{"formula": "Nb3SnSe6S2", "case": "sheet", "xc": "PBEsol", "remark": "doubtful: the cell and its end members may not have kept one structure", "mixing energy relative to isostructural Nb3SnS8 and Nb3SnSe8 sheets [meV atom⁻¹]": 8.707}